First-principles data

## WNbS3Se, sheet, uniaxial ΔL/L0 = +1.5% along the in-plane direction orthogonal to a shortest lattice vector
DFT (r2SCAN) results
density of states within about 0.2 eV of the Fermi energy: 0.467 states/eV per atom

## Fe3Co (Pm-3m), on the lattice of Fe3Pt
LAK results
density of states within about 0.2 eV of the Fermi energy: 0.744 states/eV per atom
spin polarization around the Fermi energy: -65.16 %
largest local spin magnetic moment μ_spin: 3.124 Bohr magnetons

## Li2Ag3In3 (Cm, no. 8), +3% (001) biaxial strain
DFT (LDA) results
remark: doubtful: the k-mesh, or the interpolation on it, may be too coarse
density of states within about 0.2 eV of the Fermi energy: 0.324 states/eV per atom

## Nb2CSn MAX phase (P63/mmc)
LAK results
density of states within about 0.2 eV of the Fermi energy: 0.407 states/eV per atom

## t-platinum dibismuthide, -1% (0001) biaxial strain
WC results
density of states within about 0.2 eV of the Fermi energy: 0.375 states/eV per atom

## AlBNP (Cm, no. 8)
PW91 results
density of states within about 0.2 eV of the Fermi energy: 0.130 states/eV per atom

## ScFe2 (Fd-3m)
DFT (PBEsol) results
density of states within about 0.2 eV of the Fermi energy: 0.724 states/eV per atom
spin polarization around the Fermi energy: 15.81 %
largest local spin magnetic moment μ_spin: 1.534 Bohr magnetons

## trisodium antimonide (Pmm2, no. 25), pressurized to 2 GPa
WC results
remark: doubtful
density of states within about 0.2 eV of the Fermi energy: 0.205 states/eV per atom
mean Fermi velocity ⟨vF⟩: 7.134 10⁵ m/s

## Hf2CoNi3Si4 (C222, no. 21)
rSCAN results
density of states within about 0.2 eV of the Fermi energy: 0.411 states/eV per atom
spin polarization around the Fermi energy: 7.09 %
largest local spin magnetic moment μ_spin: 1.098 Bohr magnetons

## Hf2RhGa (Pmmm)
WC results
density of states within about 0.2 eV of the Fermi energy: 0.841 states/eV per atom
mean Fermi velocity ⟨vF⟩: 3.881 10⁵ m/s

## SrBaRu2O6 (Fm-3m, no. 225)
DFT (r2SCAN) results
density of states within about 0.2 eV of the Fermi energy: 0.260 states/eV per atom
spin polarization around the Fermi energy: -54.98 %

## TiNbO4 (P-4m2), at 3 GPa
PW91 results
density of states within about 0.2 eV of the Fermi energy: 0.696 states/eV per atom
spin polarization around the Fermi energy: 86.42 %
largest local spin magnetic moment μ_spin: 0.463 Bohr magnetons

## Ag2InSn (P4/mmm, no. 123), +3% (001) biaxial strain
LAK results
density of states within about 0.2 eV of the Fermi energy: 0.342 states/eV per atom

## VWMoSi6 (Fmm2), +6.75% shear strain between [100] and [010]
AM05 results
density of states within about 0.2 eV of the Fermi energy: 0.345 states/eV per atom

## PdTaNbS6, sheet
DFT (PBEsol) results
density of states within about 0.2 eV of the Fermi energy: 0.170 states/eV per atom

## YAu2Tl (Fm-3m), at 0.5 GPa
DFT (LDA) results
density of states within about 0.2 eV of the Fermi energy: 0.449 states/eV per atom
mean Fermi velocity ⟨vF⟩: 8.464 10⁵ m/s